First-principles data

We ran DFT-r2SCAN on AgAu4Sn [C2/m] and found that its reflectance at 589 nm is 73.92 %, its index of refraction n for 589 nm light is 1.733, its extinction coefficient k at 589 nm is 4.372, its index of refraction n for 193 nm light is 1.379 and its extinction coefficient k at 193 nm is 1.609.
We ran HLE16 on the CsCl2 (010) surface [C2/m] (9.4 Å film) and found that its ionization energy is 7.38 eV.
We ran MS-PBEl on the MgLaYAg (110) surface [P4mm] (7.9 Å film) and found that its density of states within about 0.2 eV of the Fermi energy is 1.123 states/eV per atom.
When the (110) surface of TiRuPtAl [P4mm] (8.9 Å film) is calculated with DFT-r2SCAN, the mean nearest-neighbour distance is 2.548 Å, the extent of the slab's atomic coordinates along the surface normal is 6.800 Å and the separation of the closest pair of atoms is 2.421 Å.
We ran DFT-HSE06 on ordered K2PdTe0.5Se1.5 [Cm] and found that its calculated band gap is 1.87 eV.
When the (010) surface of MgCu2SiSe3Te [Cm] (4.1 Å film) is calculated with PBEsol+U, the ionization energy is 5.50 eV.
We ran r²SCAN+SOC on the (100) surface of LaIrRhSb2 [P4/nmm] (6.8 Å film) and found that its work function φ is 4.05 eV.
We ran DFT-r2SCAN on CaSrZnBi2 [Cmc2_1] (remark: doubtful: the gap is so narrow that the bands may be inverted) and found that its CBM effective mass is 0.05 m_0.
When Ir_Si in γ-Ni2SiO4 (1 in 4) is calculated with DD-r²SCANH (remark: doubtful), the calculated widest DOS gap near the Fermi level EF is 1.893 eV, the calculated energy gap between occupied and unoccupied states is 1.893 eV, the net spin magnetic moment per cell is 15 Bohr magnetons and the largest atomic spin magnetic moment is 1.715 Bohr magnetons.
We ran r²SCAN+D3(BJ)-ATM on As_N (site 2 of 2) in CaSiN2 [Pna2_1] (1 in 16) (remark: doubtful: it includes the strain energy of another functional's geometry) and found that its energy of substitution is 3.26 eV.
When ordered Hg0.5Zn0.5Se [I-42d] is calculated with N12-SX, the calculated band gap is 0.92 eV.
When the PdCu2Al (110) surface [F-43m] (6.3 Å film) is calculated with EAM (force field), the surface formation energy is 1.41 J/m^2.
When a neutral Li vacancy in LiSb3O8 [P21/c] (48-atom cell) is calculated with r²SCAN+D3(BJ), the calculated widest DOS gap near the Fermi level EF is 2.079 eV and the calculated energy gap between occupied and unoccupied states is 0.000 eV.
We ran r²SCAN+D4 on the LiCl (110) surface [P4_2/mnm] (11.6 Å film) and found that its ionization energy is 6.17 eV.
When Cs2NiCl5 [I4mm] is calculated with DFT-PBEsol, the bulk modulus B0 is 12 GPa.
We ran DFT-r2SCAN on Cd_Zn (site 1 of 2) in ordered Mg0.2Zn0.8Te [I-4m2] (1 in 12) and found that its a-axis length is 4.385 Å, its lattice parameter c is 31.19 Å, its doped-site bond distance d_avg, averaged over the 4 nearest neighbours is 2.815 Å and its ΔV_atom/V_atom is 1.417 %.
We ran r²SCAN+rVV10 on the (110) surface of Sc2IrAl [P4/mmm] (4.7 Å film) and found that its work function φ is 3.86 eV.
We ran DFT-HSE06 on Ge_Zn in B3 ZnO (1 in 16) (remark: doubtful: it includes the strain energy of another functional's geometry) and found that its energy of substitution is 2.19 eV.
When the VSi2O6 (001) surface [C2/c] (5.0 Å film) is calculated with DFT-PBEsol, the ionization energy is 5.16 eV.
We ran DFT (LDA) on the Hf3RuPd2 (110) surface [P4/mmm] (9.0 Å film) (remark: doubtful: it includes the strain energy of another functional's geometry) and found that its surface formation energy is 2.05 J/m^2.
When the rhombohedral HoOF (0001) surface (12.5 Å film) is calculated with DFT-PBEsol, the largest atomic spin magnetic moment is 3.859 Bohr magnetons.
We ran BEEF-vdW on BaSr3Zn2 [P4mm] (remark: doubtful: it includes the strain energy of another functional's geometry) and found that its formation energy from the elements is -0.17 eV/atom.
When ScInGaAlO6 [R3] is calculated with DFT (LDA), the hole effective mass (harmonic mean over directions) is 1.009 m_0.
When Al_Ag[0] in BaAgAlGe2 [I-4m2] (25-atom cell) is calculated with DFT-r2SCAN, the density of states within about 0.4 eV of the Fermi energy is 0.351 states/eV per atom.
We ran WC on rock-salt TiN [Fm-3m] and found that its density of states within about 0.4 eV of the Fermi energy is 0.415 states/eV per atom.
We ran DFT-HSE06 on Br_O (3-fold site) in B2O3-II (1 in 18) and found that its a-axis length is 8.151 Å, its cell parameter along the b axis is 5.027 Å, its lattice parameter c is 4.246 Å, its doped-site bond distance d_avg, averaged over the 3 nearest neighbours is 2.120 Å and its ΔV_atom/V_atom is 16.26 %.
We ran MS-PBEl on Au_Pd[0] in Pd2Au [I4/mmm] (27-atom cell, Pd-rich) (remark: doubtful: it includes the strain energy of another functional's geometry) and found that its ΔEf is 0.00 eV.
When ZrSnO4 [I4_1/a] is calculated with mBEEF, the V/N is 11.5 Å³/atom.
When S_N (site 1 of 2) in ScHf5N6 [C2/m] (1 in 18) is calculated with DFT-r2SCAN, the density of states within about 0.4 eV of the Fermi energy is 0.293 states/eV per atom.
We ran DFT-HSE06 on the (100) surface of BaMn2Ge2 [I4/mmm] (4.0 Å film) (remark: doubtful: it includes the strain energy of another functional's geometry) and found that its surface formation energy is 0.83 J/m^2.
When the HfTiNbN3 (11-20) surface [P3m1] (6.2 Å film) is calculated with DFT-HSE06, the density of states within about 0.2 eV of the Fermi energy is 0.261 states/eV per atom.
We ran HSE06+D3 on WMo2SSe5 [Cm] and found that its calculated band gap is 1.49 eV.